DFT results

Hf1 S3 Se1 Sn1, two-dimensional (2D) nanosheet / DFT (PBEsol) / alloy formation energy referenced to the corresponding Sn2S3Se and Hf2S3Se sheets 59.53 meV/atom
Hf2 O8 Si1 Sn1 (I-4m2), zirconium incorporated on the hafnium sublattice (4-fold site), 1 out of 4 / WC / theoretical largest eigenvalue gap in the neighborhood of the Fermi level 3.497 eV / theoretical electronic gap between occupied and empty levels 3.497 eV